Q: What does ωB97X-D3(BJ) give for gaseous [(GaI3)2]⁻ (doublet, rearranged, anion of: gallium triiodide dimer)?
A: The Hirshfeld partial charge on each gallium atom is 0.12 e, the Hirshfeld partial charge on each iodine atom is -0.21 e, the Hirshfeld spin density on each gallium atom is 0.24 and the Hirshfeld spin density on each iodine atom is 0.09.